PBEsol run on zincblende manganese mononitride finished: net magnetic moment = 0.0 μB per atom
r2SCAN run on orthorhombic ZrMoMn in Imma, No. 74 finished: depth of absorption at 30.4 nm by TDDFT = 9.0 nm, depth of absorption at 58.4 nm by TDDFT = 12.6 nm, reflectance at 30.4 nm by TDDFT = 2.04 %, reflectance at 58.4 nm by TDDFT = 10.0 %